{"compound": "amorphous InGaZnO4 (a-InGaZnO4)", "system": "O atom (neighbours Zn at 1.94 Å (which has 4 O), Zn at 1.97 Å (4 O), In at 2.16 Å (4 O), In at 2.16 Å (5 O); 2.74 Å from the defect) at an O vacancy holding two H (charge 0; as two H on metals; the missing O was bonded to 1 In, 1 Ga and 1 Zn; nearest metals Ga at 1.9 Å, Zn at 2.3 Å, In at 2.5 Å, Ga at 2.8 Å and Ga at 3.1 Å)", "method": "LAK on r2SCAN geometries", "remark": "such values missed their lab check; a learned potential made the glass; includes a lasting rearrangement of the glass", "nuclear quadrupole coupling constant C_Q of ¹⁷O [MHz]": 1.66, "EFG asymmetry parameter η": 0.71}
{"compound": "a-InGaZnO (In:Ga:Zn = 3:1:1)", "system": "O atom (bonded to 4 In at 2.12 to 2.41 Å), quenched, defect-free, sample ID 2", "method": "LAK on r2SCAN geometries", "remark": "such values missed their lab check; a learned potential made the glass", "nuclear quadrupole coupling constant C_Q of ¹⁷O [MHz]": 2.99}
{"compound": "amorphous InZnO_x (In/Zn = 2/1)", "system": "O atom (bonded to 1 In and 3 Zn at 1.95 to 2.29 Å), quenched, defect-free, sample ID 2", "method": "HSE06 on r2SCAN geometries", "remark": "such values missed their lab check; a learned potential made the glass", "nuclear quadrupole coupling constant C_Q of ¹⁷O [MHz]": -2.63}
{"compound": "amorphous In-Ga-Zn oxide (In:Ga:Zn = 4:2:3)", "system": "O atom (bonded to 2 In and 1 Ga at 1.81 to 2.12 Å), defect-free, quenched sample 5", "method": "HSE06 on r2SCAN geometries", "remark": "such values missed their lab check; a learned potential made the glass", "nuclear quadrupole coupling constant C_Q of ¹⁷O [MHz]": 4.96}
{"compound": "amorphous Ga2O3", "system": "O atom (bonded to 3 Ga; 2.89 Å from the defect) at an O vacancy (charge +2; the missing O was bonded to 3 Ga; nearest metals Ga at 2.0 Å, Ga at 2.1 Å, Ga at 2.7 Å, Ga at 3.0 Å and Ga at 3.0 Å)", "method": "HSE06 on r2SCAN geometries", "remark": "such values missed their lab check; a learned potential made the glass; the sign means little, as η is near 1", "nuclear quadrupole coupling constant C_Q of ¹⁷O [MHz]": -3.70}
{"compound": "a-InGaZnO (In:Ga:Zn = 1:3:6)", "system": "O atom (bonded to 1 In, 1 Ga and 2 Zn at 1.85 to 2.20 Å), quenched, defect-free, sample ID 2", "method": "r²SCAN", "remark": "such values missed their lab check; a learned potential made the glass", "nuclear quadrupole coupling constant C_Q of ¹⁷O [MHz]": -3.14, "EFG asymmetry parameter η": 0.38}
{"compound": "amorphous In-Ga-Zn oxide (In:Ga:Zn = 10:1:1)", "system": "O atom (bonded to 3 In; 3.04 Å from the defect) at interstitial H (charge +1; as a hydroxyl; nearest metals In at 2.6 Å, In at 2.7 Å, In at 2.8 Å, Ga at 3.0 Å and In at 3.2 Å)", "method": "LAK on r2SCAN geometries", "remark": "such values missed their lab check; a learned potential made the glass", "nuclear quadrupole coupling constant C_Q of ¹⁷O [MHz]": 5.01}